Computed values

r²SCAN run on CoIr2In3 in P-3m1, #164 (remark: doubtful; without LO-TO splitting) finished: maximum zone-center phonon frequency (no LO-TO splitting) = 178 cm⁻¹
SevenNet-l3i5 (machine-learned potential) run on In2NBi in P3m1 (remark: without LO-TO splitting) finished: maximum zone-center phonon frequency (no LO-TO splitting) = 461 cm⁻¹